{"compound": "FeBe4Si", "space_group": "F-43m", "method": "r2SCAN", "average volume per atom [Å3/atom]": 8.2}
{"compound": "AuSbO4", "space_group": "C2/c", "method": "r2SCAN", "magnetic moment [μB per atom]": 0.00}
{"compound": "LuMoO3", "space_group": "Cmcm", "method": "r2SCAN", "density [g/cm3]": 8.49, "formation energy ΔEcp relative to the most competing phases [meV/atom]": 147, "cohesive energy [eV per atom]": 6.45}
{"compound": "CsAgCuF6", "space_group": "C2/c", "method": "r2SCAN+rVV10", "G [GPa]": 16, "modulus of elasticity in tension [GPa]": 43}